Simulation summary

- N3PSi (P2_1), gap: HSE06, wavelength: 589, thickness: 500: r2SCAN with independent particles and HSE06's gap, at long wavelengths long-wave refractive index by independent particles 1.94, long-wave birefringence by independent particles 0.096